Simulation summary

- trigonal Fe3CoPtNi (space group P3m1, #156): revPBE density of states within about 0.2 eV of the Fermi level 0.762 states/eV per atom, spin polarisation near the Fermi level -47.69 %, largest spin moment on one atom 2.640 μB
- monoclinic PtCu2 (space group P2_1/m, #11): DFT (PBEsol) density of states within about 0.2 eV of the Fermi level 0.449 states/eV per atom
- hexagonal ZrMoN2 (space group P-6m2, #187): DFT (PBE) density of states within about 0.2 eV of the Fermi level 0.257 states/eV per atom, mean Fermi velocity 2.381 10⁵ m/s
- orthorhombic Ta2VC3(001) surface (space group Immm, #71), 14.0 Å thick layer: DFT (PBE) density of states within about 0.2 eV of the Fermi level 0.594 states/eV per atom